Calculated properties

When the elementary step MoO(N(CH₃)₂)* → Mo(N(CH₃)₂)* + O* over Mo(321) is calculated with rev-vdW-DF2 (remark: this method puts whole depositions too far uphill), the reaction energy (each species adsorbed separately) is 0.08 eV. We ran r2SCAN+rVV10//rev-vdW-DF2 on the surface step CHCHCH(O)CHCCC* + O* → CCHCH(O)CHCCC* + OH* on the (101̄1) face of ruthenium (remark: not checked against measurements) and found that its reaction energy (each species adsorbed separately) is -0.23 eV.